Calculated properties

KNa2BO3 in Pmmn by DFT (r2SCAN) => net spin moment 0.0 μ_B/atom
Li$_{2}$PdSn in F$\bar{4}$3m, No. 216 by DFT (r2SCAN) => net spin moment 0.0 μ_B/atom
copper(I) chromite in Pnma, No. 62 by r2SCAN+U => net spin moment 0.0 μ_B/atom
potassium fluoride in Fm$\bar{3}$m, No. 225 by DFT (r2SCAN) => net spin moment 0.0 μ_B/atom
Y$_{3}$C$_{3}$SCl in C2/m, No. 12 by r2SCAN+rVV10 => net spin moment 0.0 μ_B/atom
RbLiSiF$_{6}$ in P6$_{3}$mc, No. 186 by DFT (r2SCAN) => net spin moment 0.0 μ_B/atom
Sc2TiPt3 in Immm by DFT-PBEsol => net spin moment 0.0 μ_B/atom
Cs$_{2}$HF in Fm$\bar{3}$m, No. 225 by DFT (r2SCAN) => net spin moment 0.0 μ_B/atom
TlInI$_{2}$ in Fm$\bar{3}$m, No. 225 by HSE06+D3 => net spin moment 0.0 μ_B/atom
K$_{5}$Na$_{5}$Ga$_{2}$O$_{8}$ in Pmc2$_{1}$, No. 26 by DFT (r2SCAN) => net spin moment 0.0 μ_B/atom
Zr3TiO8 in Fmm2 by DFT (r2SCAN) => net spin moment 0.0 μ_B/atom
BaNi$_{2}$Si$_{2}$ in I4/mmm, No. 139 by DFT (r2SCAN) => net spin moment 0.0 μ_B/atom
NbO2 in Pbcn by DFT-PBEsol => net spin moment 0.0 μ_B/atom
Na$_{3}$BN$_{2}$ in C2/m, No. 12 by r2SCAN+rVV10 => net spin moment 0.0 μ_B/atom
LaRu4Bi12 in Im-3 by DFT (r2SCAN) => net spin moment 0.0 μ_B/atom
LaNi$_{2}$Pt$_{3}$ in P6/mmm, No. 191 by DFT (r2SCAN) (remark: the magnetic order is undecided) => net spin moment 0.0 μ_B/atom
NaRuAlH6 in F-43m by DFT (r2SCAN) => net spin moment 0.0 μ_B/atom
silver tetrathiotungstate in I$\bar{4}$, No. 82 by DFT (r2SCAN) => net spin moment 0.0 μ_B/atom
PdAg$_{2}$Cd in P4/mmm, No. 123 by DFT (r2SCAN) => net spin moment 0.0 μ_B/atom
Tl$_{2}$Al$_{2}$Sb$_{2}$O$_{7}$ in P$\bar{3}$m1, No. 164 by hybrid DFT (HSE06) => net spin moment 0.0 μ_B/atom
RbPbBi in Imm2, No. 44 by r2SCAN+rVV10 => net spin moment 0.0 μ_B/atom
GdTa$_{3}$H$_{8}$ in Pm$\bar{3}$m, No. 221 by DFT (r2SCAN) => net spin moment 0.0 μ_B/atom
NaLi3Ba2As3 in P-62m by r2SCAN+rVV10 => net spin moment 0.0 μ_B/atom
thallium monofluoride in Pm$\bar{3}$m, No. 221 by DFT (r2SCAN) => net spin moment 0.0 μ_B/atom